With r2SCAN on r2SCAN+rVV10 geometries, we obtain for a Ge atom (in C8H24GeO2SbSi2; bonded to 2 O and Sb, and to O of the surface) of the adsorbed product of the step O-Ge(OMe)3* + Sb(SiMe3)3 → O-Ge(OMe)2(Sb(SiMe3)2)* + SiMe3(OMe) (earlier: Ge(OMe)4 binds at O-H and loses OMe as MeOH) on (101) surface of α-cristobalite SiO2 with a single-silanol density of 4.9 nm⁻² (coverage 0.61 × 10¹⁴ cm⁻²) (remark: the product may have lower forms; less sure, as electrons probably drifted into a level that the hole pulls down) a Bader charge of Ge (with the core hole, counting its charge) of 1.84 e and an adsorbate's gain of Bader electrons with the core hole (which overstates the charge transfer) of 0.18.
Calculations on Ge on Al's site in Ru2Al3 [I4/mmm] (the lowest of the inequivalent sites) with r²SCAN yield a Bader charge of Ge of -0.26 e, a magnetic moment of Ge of 0 μB, a relaxation volume of 0.4 Å³, a shortest Ge-Ru distance of 2.50 Å and a shortest Ge-Al distance of 2.69 Å.
Calculations on a substitutional Ga dopant complexed with F at an interstitial site (Ga_Ge–F_i) in α-germanium (at the measured lattice, charge 0, atom: Ge with 1 F at 1.86 Å and 3 Ge at 2.42 to 2.43 Å, 1.9 Å from the defect) with r²SCAN yield a Bader charge of Ge (ground state) of 0.44 e and a change in the Bader charge of Ge (from the perfect crystal) of 0.44 e.
With r²SCAN, we obtain for Ge diffusion by exchange with a vacancy in WC (tungsten carbide) [P-6m2] (substitutional on the C site, paired with V_C) a Bader charge of Ge (in the lowest state) of -0.52 e, a magnetic moment of Ge (in the lowest state) of 0 μB, a relaxation volume (in the lowest state) of 10.8 Å³, a shortest Ge-W distance (in the lowest state) of 2.33 Å and a shortest Ge-C distance (in the lowest state) of 2.85 Å.
Calculations on one excess Ge atom in MoP (molybdenum phosphide) [P-6m2] (occupying a P site after displacing its P atom) with r²SCAN yield a Bader charge of Ge of -0.24 e, a magnetic moment of Ge of 0 μB, a relaxation volume of 20.7 Å³, a shortest Ge-P distance of 2.47 Å and a shortest Ge-Mo distance of 2.49 Å.
Calculations on Ge diffusion by exchange with a vacancy in MoC (molybdenum monocarbide) [P-6m2] (substitutional on the Mo site, paired with V_Mo) with r²SCAN yield a Bader charge of Ge (at the transition state) of 0.99 e, a magnetic moment of Ge (at the transition state) of 0 μB, a relaxation volume (at the transition state) of 2.6 Å³, a shortest Ge-C distance (at the transition state) of 2.16 Å and a shortest Ge-Mo distance (at the transition state) of 2.64 Å.
Calculations on Ge_Cu in a-Cu50Ta50 (site-averaged) with r²SCAN (remark: a learned potential made the glass) yield a Bader charge of Ge of -0.80 e, a Bader volume of Ge of 16.1 Å³, a magnetic moment of Ge of 0 μB and a distance from Ge to its nearest atom of 2.38 Å.
Calculations on Ge diffusion by exchange with a vacancy in WSi2 (tungsten disilicide) [I4/mmm] (substitutional on the Si site, paired with V_Si) with r²SCAN yield a Bader charge of Ge (in the lowest state) of -0.25 e, a magnetic moment of Ge (in the lowest state) of 0 μB, a relaxation volume (in the lowest state) of 0.0 Å³, a shortest Ge-W distance (in the lowest state) of 2.60 Å and a shortest Ge-Si distance (in the lowest state) of 2.72 Å.